First-principles data

Crystal & Space group & Method & Result \\
\hline
Sr2Rh3PdGa4 & P-4m2 & r2SCAN & V/N 19.1 A^3/atom \\
SrCuIn & C2/m & r2SCAN & real part of the dielectric function at 633 nm -8.8; Im(ε) at 633 nm 11 \\
C10H12Br4N2Pb & C2/m & r²SCAN+rVV10 & c-axis hole effective mass 0.22 m₀ \\
LiAgPtF6 & P-31c & r2SCAN & effective hole mass parallel to the ab plane 6.3 m₀; c-axis hole effective mass 2.9 m₀ \\
Ag2Mg(CO3)2 & C2/m & r2SCAN & V/N 11.1 A^3/atom \\
C14H14INO & P2_1 & r²SCAN+rVV10 & magnitude of the N quadrupole coupling constant 2.90 MHz; highest pure quadrupole resonance frequency of nitrogen 2.45 MHz; iodine electric field gradient (Vzz) 107 ×10²¹ V/m²; asymmetry parameter of the electric field gradient at I 0.05; magnitude of the I quadrupole coupling constant 1774 MHz; highest pure quadrupole resonance frequency of iodine 532 MHz \\
Tl2PuTe2O8 & P-1 & r²SCAN+rVV10 & 5f orbital population per Pu atom (occupied states) 4.8; occupied Pu 5f band centre relative to the VBM -2.03 eV; 5s orbital population per Te atom (occupied states) 1.3; occupied Te 5s band centre relative to the VBM -8.36 eV; 5p orbital population per Te atom (occupied states) 1.9; occupied Te 5p band centre relative to the VBM -4.20 eV \\
Ba3In2O6 & I4/mmm & r2SCAN & mean Bader effective charge QB of Ba 1.55 e; mean Bader effective charge QB of In 1.82 e; mean Bader effective charge QB of O -1.38 e \\
Ag2In2Ga & C2/m & r2SCAN & Ag 4d partial density of states at the Fermi level per eV per Ag atom 0.059; In 5s partial density of states at the Fermi level per eV per In atom 0.13; In 5p partial density of states at the Fermi level per eV per In atom 0.31; Ga 4s partial density of states at the Fermi level per eV per Ga atom 0.10; Ga 4p partial density of states at the Fermi level per eV per Ga atom 0.38 \\
FeIr3 & Imm2 & r2SCAN & K0 311 GPa \\
BaMgPd2In4 & Amm2 & r2SCAN & reflectivity (450 nm) 57 %; reflectivity (550 nm) 61 %; reflectivity (633 nm) 63 %; reflectivity (650 nm) 64 % \\
Y3InS6 & Pnnm & r2SCAN & hull distance 12 meV atom⁻¹; E_coh 5.24 eV per atom; mass density 4.45 g cm⁻³ \\